Calculated properties

| formula | case | functional | remark | ¹⁷O quadrupolar coupling constant C_Q [MHz] | η (EFG) |
|---|---|---|---|---|---|
| reduced-density amorphous InGaZnO4 (ρ = 4.75 g cm⁻³) | O atom (neighbours Ga at 1.87 Å (which has 4 O), In at 2.09 Å (5 O), In at 2.21 Å (5 O), In at 2.54 Å (4 O); 2.4 Å from the defect) at an O vacancy (charge 0; the missing O was bonded to 2 In and 1 Ga; nearest metals Ga at 1.9 Å, In at 1.9 Å, In at 2.4 Å, Zn at 3.3 Å and Zn at 3.4 Å) | HSE06 on r2SCAN geometries | such values missed their lab check; a learned potential made the glass; the structure isn't a minimum in HSE06 | 3.85 | 0.30 |